DFT results

Compound  Symmetry  Case  Method  Lowest optical phonon at the zone centre (negative if imaginary) [cm⁻¹]
AgCuGa2S2Te2  C2  on the lattice of AgCuIn2S2Te2  DFT (r2SCAN)  24.29
CuIn$_4$Sb$_4$S  R3m  with the lattice vectors of CdIn$_4$Sb$_4$S  PET-OMat-S (machine-learned potential)  -113.3